Computed values

ωB97M-V/SMD//B3LYP-D4 run on the third transition state in the aqueous cleavage of the Si-O bond of Si(OH)2-O in the ring Si(OH)2O(Si(OH)2O) (a cluster model of strained SiO2) by water, 3 further explicit waters, in pure water, associative path; at this point: Si-O breaks and H transfer finished: WBI(Si–O_leaving) = 0.35, IAO partial charge of the central Si = 1.89 e, q_IAO(leaving O) = -0.98 e
ωB97M-V/SMD//B3LYP-D4 run on the intermediate in the aqueous cleavage of the Si-O bond of Si(OH)F2-OSiH3 (a cluster model of SiO2) by water (helped by ethylenediamine), 3 further explicit waters, etchant at 1 mol/L, associative path; at this point: adduct finished: WBI(Si–O_leaving) = 0.65, IAO partial charge of the central Si = 1.90 e, q_IAO(leaving O) = -1.03 e